{"compound": "amorphous phase of In-Ga-Zn-O with 1:1:4 cation stoichiometry", "system": "O atom (bonded to 2 In and 2 Zn; 3.00 Å from the defect) at an O vacancy holding two H (charge +2; as one H on metal and a hydroxyl; the missing O was bonded to 1 In and 3 Zn; nearest metals Zn at 1.9 Å, Zn at 2.0 Å, Zn at 2.4 Å, In at 2.6 Å and Ga at 3.1 Å)", "method": "HSE06 on r²SCAN geometries", "remark": "such values missed their lab check; a learned potential made the glass", "quadrupole coupling C_Q of ¹⁷O [MHz]": 3.52}
{"compound": "amorphous phase of In-Ga-Zn-O with 10:1:1 cation stoichiometry", "system": "O atom (bonded to 3 In and 1 Zn at 1.94 to 2.22 Å), no defects, quench #2", "method": "LAK on r²SCAN geometries", "remark": "such values missed their lab check; a learned potential made the glass", "quadrupole coupling C_Q of ¹⁷O [MHz]": -2.14}
{"compound": "the gas-phase dissociative ionization e⁻ + RuO(OH)2 → Ru(OH)2⁺ + O + 2 e⁻", "method": "B2GP-PLYP-D3(BJ)//ωB97X-D3(BJ)", "remark": "not checked against measurements; a ground state's spin is unsure", "thermochemical threshold energy at 0 K [eV]": 13.54}
{"compound": "boron carbide (B4C)", "space_group": "Cm", "system": "As interstitial", "method": "r²SCAN with HSE06 band edges", "remark": "a lower state may be missing; such peaks were too low in GaN", "emission peak if radiative (electron capture at charge 0) [eV]": 1.09}
{"compound": "rutile titanium dioxide", "system": "Ti-site vacancy, charge -3, spin 1/2, about C1 symmetry, nucleus: Ti with 6 O at 1.75 to 2.14 Å, 1.98 Å from the atom with the most spin", "method": "hybrid DFT (HSE06)", "remark": "this charge is never the stable one", "isotropic ⁴⁷Ti hyperfine coupling a [MHz]": 4.35, "axial ⁴⁷Ti hyperfine coupling b (A∥ = a + 2b) [MHz]": 0.22, "net spin on the atom (in its Voronoi cell) [electrons]": -0.024, "net s spin on the atom (in its PAW sphere) [electrons]": -0.002, "net p spin on the atom (in its PAW sphere) [electrons]": -0.003, "net d spin on the atom (in its PAW sphere) [electrons]": -0.025}
{"compound": "MnP-type NiSi with its (010) face coated by a thin layer of melt-quenched Al2O3", "system": "48×10¹⁴ atoms/cm² in the layer, 2-sample average, 114 Å² lateral cell", "method": "PBEsol + Boltzmann transport", "remark": "the same calculation in r2SCAN missed its lab check on pure metals; a learned potential made the layer", "diffuseness 1 - p of electron scattering (share of drift momentum lost, 0 if specular)": 0.906, "added resistivity times thickness per surface of a thick film (averaged over current directions) [μΩ cm nm]": 19.70, "added resistivity times thickness per surface of a thick film (current along [100]) [μΩ cm nm]": 15.43, "added resistivity times thickness per surface of a thick film (current along [001]) [μΩ cm nm]": 23.97}
{"compound": "wurtzite Al0.83Sc0.17N alloyed with Y at 12.5% of the cation sites", "system": "unstressed, disorder represented by a single Al34Sc8Y6N48 quasirandom cell", "method": "DFT (PBEsol)", "remark": "not checked against measurements", "lattice constant a [Å]": 3.284, "lattice constant c [Å]": 5.032}
{"compound": "the reaction CH2CC* → CHCC* + H* on W(110)", "method": "optB88-vdW//rev-vdW-DF2", "remark": "the same calculation in rev-vdW-DF2 missed its lab check", "activation barrier from the adsorbed reactant [eV]": 0.92}
{"compound": "cubic yttrium oxide", "system": "Hf substitutional on Y, lowest formation energy configuration for each q", "method": "DFT (r2SCAN)", "remark": "the supercell may bias an open shell's anisotropy; not checked against measurements", "lowest principal value of the elastic dipole (positive if it expands the crystal) (charge 0) [eV]": -7.1, "middle principal value of the elastic dipole (positive if it expands the crystal) (charge 0) [eV]": -4.7, "highest principal value of the elastic dipole (positive if it expands the crystal) (charge 0) [eV]": -2.7}
{"compound": "Ru(0001), with a quarter layer of O in hcp hollows (2×2)", "system": "C atom (in C9H9O3Ru; bonded to 2 H, C and Ru; C-C 1.43 Å, C-Ru 2.23 Å) of the adsorbed product of the step Ru(dmbd)(CO)3 → C9H9O3Ru* + H* (Ru(dmbd)(CO)3 dissociates at a C-H bond of one of the diene's methyls; dmbd = 2,3-dimethylbutadiene), coverage 0.99 per nm²", "method": "r²SCAN on r²SCAN+rVV10 geometries", "remark": "the product may have lower forms", "Bader charge of C (ground state) [e]": -0.11, "Bader charge of C (with the core hole, counting its charge) [e]": -1.20, "adsorbate's gain of Bader electrons with the core hole (which overstates the charge transfer)": 0.81}
{"compound": "gas-phase dissociation InMe2(CH2tBu) → InMe(CH2tBu) + CH3", "method": "B2GP-PLYP-D3(BJ)//ωB97X-D3(BJ)", "remark": "not checked against measurements", "bond dissociation energy at 0 K [eV]": 2.63}
{"compound": "amorphous ternary oxide containing indium and gallium in a mole ratio of 3 to 1", "system": "O atom (neighbours Ga at 1.80 Å (which has 4 O), In at 2.16 Å (6 O), In at 2.18 Å (5 O); 2.98 Å from the defect) at an O vacancy (charge +2; the missing O was bonded to 2 In and 1 Ga; nearest metals In at 2.5 Å, In at 2.6 Å, Ga at 2.9 Å, Ga at 3.1 Å and In at 3.5 Å)", "method": "r²SCAN ΔSCF", "remark": "not checked against measurements; a learned potential made the glass; without the cell's charged background, about 0.2 eV higher per unit of positive charge", "core-level O 1s binding-energy shift (relative to its element's mean in the defect-free film) [eV]": -0.10}
{"compound": "V_O centre in the near-interface region of the Al2O3/4H-SiC(0001) system", "system": "5.9 Å from the Si-face 4H-SiC (0001) interface (interface 1) into the amorphous Al2O3, bonded to 3 Al", "method": "DFT (r2SCAN)", "remark": "one site in one model; includes a wider rearrangement of the stack; not converged with the cell's size; a lower structure may be missing; the same calculation in HSE06 missed its lab check", "transition level above valence band of 4H-SiC (+2/0) [eV]": 1.37}
{"compound": "gaseous Ru(cod)(CO)3⁻", "system": "doublet, rearranged, anion of: tricarbonyl(1,5-cyclooctadiene)ruthenium", "method": "ωB97X-D3(BJ)", "Hirshfeld charge on the Ru atom [e]": 0.22, "Hirshfeld spin population on the Ru atom": 0.52}
{"compound": "monoclinic hafnium oxide", "system": "complex of a C substitutional on O and a H interstitial, at the O site with 4 Hf neighbors (average distance 2.20 Å), spin moment 1 μB in the 0 charge state and 0 μB in the -1 charge state, with the 0 charge state in a metastable structure", "method": "DFT (r2SCAN)", "remark": "one charge is never the lowest (negative U); the host also self-traps holes; such values missed their lab check", "emission width at 0 K (hole capture at charge -1) [eV]": 0.49}
{"compound": "single gas-phase pair of neutral P and Xe atoms", "system": "lowest electronic state found, relative to the separated-atom limit", "method": "scalar-relativistic PBE0", "remark": "not checked against measurements", "interaction energy (0.25 Å apart) [eV]": 8492.1, "interaction energy (0.3 Å apart) [eV]": 5668.0, "interaction energy (0.35 Å apart) [eV]": 3873.6, "interaction energy (0.4 Å apart) [eV]": 2718.1, "interaction energy (0.45 Å apart) [eV]": 1975.3, "interaction energy (0.5 Å apart) [eV]": 1481.7}
{"compound": "AlMe2(OiPr) adsorbed on Si(100)-(2×1), with one Cl on each dimer atom", "system": "adsorbed as the whole molecule, 0.85 per square nanometre", "method": "r²SCAN+rVV10", "remark": "at best metastable, as a reacted form is lower in r2SCAN+rVV10", "shortest nonbonded distance from adsorbate Al to surface Cl [Å]": 3.17}
{"compound": "rutile tin dioxide", "space_group": "P42/mnm", "system": "H interstitial, q = +1", "method": "DFT (r2SCAN)", "on-site force constant of H (softest direction) [eV/Å²]": 2.5, "on-site force constant of H (intermediate direction) [eV/Å²]": 4.9, "on-site force constant of H (stiffest direction) [eV/Å²]": 39.3}
{"compound": "porous organosilicate glass (SiCOH) with two methyl groups to three Si (modelled as Si27C18O45H54)", "system": "one H2 molecule", "method": "PBE0-D3(BJ) on r²SCAN+rVV10 geometries", "remark": "not checked against measurements; the glass is a bond-switching model; in some cells a lower path may be missing, or the gas only turns or shifts at the saddle, or the top is approximate, as no saddle converged, or one of the path's saddles is unconfirmed, so the barrier may be too low", "barrier to permeation (highest point of the easiest path through the glass, relative to the free gas, median over 5 cells) [eV]": -0.07, "barrier to diffusion (highest point of the easiest path through the glass, relative to the lowest site, median over 5 cells) [eV]": 0.05}
{"compound": "gas-phase dissociative ionization e⁻ + FeCpH(CO)2 → FeCp(CO)2⁺ + H + 2 e⁻", "method": "ωB97M-V//ωB97X-D3(BJ)", "remark": "not checked against measurements", "thermochemical threshold energy at 0 K [eV]": 9.43}
{"compound": "stepped H-covered Si(001)-(2×1) with SB steps of the rebonded type", "system": "reaction Cl(g) + H* → HCl(g) (abstraction by a radical) at a surface Si atom that is rebonded to a step, surface cell area 4.73 nm²", "method": "RPBE//r²SCAN+rVV10", "remark": "not checked against measurements; an electron probably moves on adsorption; the surface has already gained unpaired spins", "adsorption energy before reaction (negative if bound) [eV]": -1.42}
{"compound": "silver (Ag)", "space_group": "Fm-3m", "system": "decohesion at a (111) layer of germanium atoms substituting for silver, Γ_Ge = 3.42 nm⁻² (1 per 4 primitive 2D cells), cell charge q = 0, cleaved between atomic planes spaced by 2.37 Å", "method": "PBEsol on rescaled r²SCAN geometries", "remark": "not checked against measurements", "change in the rigid work of separation per Ge atom (from the pure crystal's) [eV]": -0.34, "peak traction (in rigid separation, estimated at r2SCAN's peak opening) [GPa]": 13.1, "relative change in the peak traction (from the pure crystal's, estimated at r2SCAN's peak opening) [%]": -8.4}
{"compound": "a-SiO2 (4.1 OH/nm²)", "system": "reaction O-H* + MoO2Cl2 → O-MoO2Cl* + HCl at a full inhibitor layer of HCOOH (bound by HCOOH + OH* → CHO2* + H2O; 4.1 per nm²), less one molecule per cell,, 1.45 nm² surface unit cell", "method": "ωB97M-V//r²SCAN+rVV10", "remark": "not checked against measurements; one patch of a glass that a learned potential made; the slab has a lower form", "transition-state energy (relative to the separated reactants) [eV]": 0.27, "activation barrier (from the adsorbed state) [eV]": 1.34, "reaction energy (from the separated reactants to the adsorbed products) [eV]": -0.25, "reaction energy (from the separated reactants to the separated products) [eV]": 0.14}
{"compound": "CuAl2", "space_group": "I4/mcm", "system": "N trapped at a vacancy of Al, N next to 4 Al, including the vacancy's formation, N taken from NH3 with release of H2, removed Al referred to the pure element", "method": "DFT (r2SCAN)", "remark": "not checked against measurements", "solution energy (without zero-point energy) [eV]": 0.63, "solution energy (with zero-point energy) [eV]": 0.22}
{"compound": "BPSG (Si28B6P4O75 model, Si:B:P = 14:3:2)", "system": "reaction B-O + HCl → B-Cl + H-O of one molecule with one B-O bond, one representative bond, r = 1.35 Å, attacked atom B (neighbors O ×3), leaving atom O (neighbors B ×1, Si ×1, bond angle 142°)", "method": "PBE0-D3(BJ) on r²SCAN+rVV10 geometries", "remark": "the glass is a bond-switching model; the highest of 2 saddles", "calculated gap of the cell at Γ (at the transition state) [eV]": 7.51}
{"compound": "O2 on the bare titanium (0001) surface", "system": "coverage 0.84 per nm², reacted: split into 2 × O (on Ti), 1 O-O bond opened", "method": "rev-vdW-DF2", "remark": "the program warned about an electronic state", "shortest bond from adsorbate O to surface Ti [Å]": 1.92}
{"compound": "amorphous ternary oxide containing indium and zinc in a mole ratio of 5 to 1", "system": "O atom (bonded to 3 In and 1 Zn at 1.92 to 2.23 Å), no defects, quench #2", "method": "HSE06 on r²SCAN geometries", "remark": "such values missed their lab check; a learned potential made the glass", "quadrupole coupling C_Q of ¹⁷O [MHz]": -1.70}
{"compound": "a free-standing (111) film of 4 cation layers cut from polar orthorhombic (Pca21) ZrO2", "system": "polar axis c, with 4 H2O taken up on each face and 1 × (H⁺ taken off on the positive face and H⁺ added on the negative face) per 46 Å² cell", "method": "PBEsol on r²SCAN+rVV10 geometries", "remark": "not checked against measurements", "surface energy (mean of both faces, relative to the crystal and free H2O at 0 K) [J/m²]": -0.40, "energy relative to the bulk monoclinic (P21/c) phase and free H2O at 0 K [meV per cation]": -89.9, "energy of the crystal that it was cut from relative to the bulk monoclinic (P21/c) phase [meV per cation]": 52.3, "energy change from the bare film (per cell, taking up H2O, negative if favorable) [eV]": -9.481}
{"compound": "aqueous conversion of [Fe(C3H4N2)(H2O)5]²⁺ (octahedral, quintet, ligand bound by 1 ring N, protonated at ring N) to [Fe(C3H4N2)(H2O)4]²⁺ (trigonal bipyramidal, quintet, ligand bound by 1 ring N, protonated at ring N)", "system": "balanced by liquid water; ligand, in any protonation state: imidazole", "method": "LC-ωPBE-D3(BJ)/SMD//B3LYP-D4 with no outer waters", "remark": "not checked against measurements", "standard Gibbs energy change at 25 °C [kJ/mol]": 5.0}
{"compound": "the reaction MoO2NBr* → MoO2N* + Br* on Mo/N-terminated β-Mo2N(001)", "method": "rev-vdW-DF2", "remark": "this method missed its lab check", "activation barrier from the adsorbed reactant [eV]": 0.02}
{"compound": "gas-phase reaction YCl2(SMe) → YCl2 + SMe", "method": "PBE0-D3(BJ)", "Y-S distance to the leaving ligand in the reactant [Å]": 2.510, "total Wiberg-Mayer bond order to the leaving ligand": 1.03, "relaxed force constant of the bond that breaks [N/m]": 173, "Bader charge on the leaving ligand in the reactant [e]": -0.63, "electronic dissociation energy to unrelaxed fragments [kJ/mol]": 369}
{"compound": "the gas-phase dissociative electron attachment e⁻ + Rh(acac)(C2H4) → Rh(C2H4) + acac⁻", "system": "acac: acetylacetonato", "method": "r²SCAN-D4//ωB97X-D3(BJ)", "remark": "not checked against measurements", "thermochemical threshold energy at 0 K [eV]": 0.92}